Stillinger-Weber (force field) predicts that ordered CdTe0.5S0.5 [P-4m2] has a maximum zone-centre vibrational frequency of the computational cell of 362.5 cm⁻¹ and an energy relative to the composition-weighted average of CdS and CdTe in their F-43m forms of 37.15 meV per atom.
MACE-MPA-0 (machine-learned potential) gives ordered In0.5Ga0.25Al0.25N [Pm] a volume of 13.5 Å³/atom.
DFT-PBE gives ZrVCo2Si2 [Pmn21] a formation energy from the elements of -0.69 eV per atom.
DFT-PBEsol predicts that the hexagonal diamond Si(11-20) surface (3.8 Å film, hydrogen-capped) has a computed bandgap of 2.99 eV. As measured, bulk Si (4H, P63/mmc) has an optical gap of 1.2 eV (single crystal).
DFT-PBEsol gives the ZrNi4As2(001) surface [P42/mnm] (7.4 Å film) a density of electronic states g(E) within roughly 0.2 eV on either side of the Fermi level of 0.790 states/eV per atom.
vdW-DF-cx predicts that a thin film exposing the (100) face of VReSi4 (about 8 Å thick ({001} on the underlying tetragonal axes)) has a density of electronic states g(E) within roughly 0.2 eV on either side of the Fermi level of 0.657 states/eV per atom.
PBE+D3(BJ) predicts that a 2D sheet of AgInI4 [P2/m] (2 layers) has an E_vac − E_CBM of 4.95 eV.
SevenNet-l3i5 (machine-learned potential) gives the (110) surface of zinc-blende HgSe [F-43m] (6.6 Å film) a surface energy per unit area of 0.15 J m⁻².
DFT-PBE predicts that a neutral Va_O center (site 3 of 3) in As2O5 [Fdd2] (28-atom cell, O-rich) (remark: doubtful: it includes the strain energy of another functional's geometry) has an E_form of 1.78 eV.
DFT-PBE gives a neutral N vacancy (site 8 of 8) in InGaAl2N4 [Cm] (32-atom cell, from the pure elements) an E_form of 2.88 eV.
DFT-PBE gives the La2NiS4(100) surface [I4/mmm] (9.4 Å film) a surface energy per unit area of 0.40 J m⁻².
DFT-PBE predicts that ordered Sr2Mg0.5Zn0.5B2O6 [C2/m] has a CBM effective mass of 0.50 m₀.
DFT-PBE predicts that HfZr2TaO8 [I-42m] (remark: doubtful: it includes the strain energy of another functional's geometry) has a formation energy from the elements of -3.17 eV per atom.
MACE-MPA-0 (machine-learned potential) predicts that CoPt3Pd8Ni4 [R3m] (remark: doubtful: the cell and its end members may not have kept one structure) has an energy relative to the composition-weighted average of CoPd2Ni and PtPd2Ni in their R3m forms of 1.352 meV per atom.
DFT-PBEsol predicts that the HfTaB2(110) surface [P4/mmm] (9.3 Å film) has a work function φ of 5.00 eV.
DFT-PBE predicts that ordered Al0.5In0.5P0.5As0.25Sb0.25 [Pmm2] has a theoretical density of 4.273 g/cm^3, an average nearest-neighbor distance ⟨dNN⟩ of 2.514 Å, a length of lattice vector a of 4.230 Å, a cell length b of 8.362 Å, a unit-cell parameter c of 5.957 Å and an average distance between In and its 4 nearest neighbours of 2.655 Å.